DFT results

Crystal, Space group, Case, Theory, Remark, Result
Pt2SnSb3, Pm, -, MS-PBEl, -, formation energy -0.54 eV per atom
RuBiO4, Cmcm, -, DFT-HSE06, -, net magnetic moment 0.31 μB per atom
PtHf₃Se₈, #12, "two-dimensional crystal, 1 ML", HISS, -, ionization potential 6.09 eV
Sn₄AuPd₆Cu, #164, -, DFT-HSE06, -, density of states within about 0.4 eV of the Fermi level 0.259 states/eV per atom
InGeI₃, #63, "(1 1 0) face, film 8.3 angstroms in thickness", DFT (LDA), doubtful: it includes the strain energy of another functional's geometry, surface energy 0.21 J/m²
AuCuCa₂, #65, -, DFT (LDA), -, density of states within about 0.4 eV of the Fermi level 0.615 states/eV per atom
Mn2Ag2AlS6, -, "(010) film, about 10 Å thick (on the ordered crystal's own axes)", DFT-HSE06, -, largest spin moment on one atom 3.695 μB
Pt₅Ag₄, #139, -, DFT-r2SCAN, -, density 16.18 g/cm³; mean distance to the nearest neighbour 2.764 Å; lattice constant a 8.430 Å; lattice constant c 4.065 Å; mean distance from Ag to its 12 nearest neighbours 2.840 Å
CrMoAs2, Pmc21, "(010) surface, 6.2 Å film", DFT-r2SCAN, -, theoretical band gap 0.00 eV
Cd2STe, Pmc21, "(010) surface, 15.0 Å film", DFT-r2SCAN, -, surface energy 0.28 J/m²
KClF₂, #166, "(112̄0) face, film 6.5 angstroms in thickness", DFT-HSE06, -, ionization potential 7.27 eV
Sn₃ScMg₂, -, "film with its surfaces parallel to the (100) planes, ~9 Å slab cut parallel to {110} of the tetragonal parent structure, with In occupying the outermost Mg sites", HISS, -, theoretical band gap 0.00 eV
Pt₃Nb₂, #71, "(0 0 1) face, film 7.1 angstroms in thickness", DFT-PBEsol, -, work function 5.38 eV
Ga₅FeRu₄, #123, -, PBEsol+DMFT, -, largest lasting moment of a d shell in the paramagnet 1.224 μB; largest instantaneous moment of a d shell 2.045 μB; mass enhancement of the quasiparticles 1.726
Au₆RhZr₂, #12, "(0 0 1) face, film 12.5 angstroms in thickness", HSE12s, doubtful: it includes the strain energy of another functional's geometry, surface energy 1.61 J/m²
AgAuZr₂, #99, "neutral Zr-on-Au antisite (Zr_Au), 32-atom supercell, elemental reference states", DFT-r2SCAN, -, formation energy 2.43 eV
ilmenite-type zinc metastannate, #148, "(0001) face, film 14.0 angstroms in thickness", DFT-PBEsol, -, surface energy 0.46 J/m²
Sn₂InPdBa, #107, "(1 0 0) face, film 7.3 angstroms in thickness", DFT-HSE06, -, work function 3.67 eV
RbK2I3, Immm, -, vdW-DF3-opt1, -, mean electron effective mass 0.31 electron masses
Al₆Ni₅Pt, #47, "neutral vacant Al site (Va_Al) (next to 6 Al and 8 Ni), 24-atom supercell, elemental reference states", DFT (LDA), doubtful: it includes the strain energy of another functional's geometry, formation energy 3.22 eV
ordered SnS₀.₇₅SeTe₀.₂₅, #6, "neutral S-on-Se antisite (S_Se) (site 2 of 4), 24-atom supercell, elemental reference states", DFT (LDA), -, formation energy -0.25 eV
Co₃Ir₅Ru₄, #156, -, AM05, -, density of states within about 0.4 eV of the Fermi level 1.094 states/eV per atom; spin polarisation near the Fermi level -1.67 %; largest spin moment on one atom 1.394 μB
4H hexagonal elemental silver, -, -, HSE12s, -, density of states within about 0.4 eV of the Fermi level 0.237 states/eV per atom
CaAu4Cd2, I4/mmm, "(100) surface, 3.5 Å film", r2SCAN+SOC, -, theoretical band gap 0.00 eV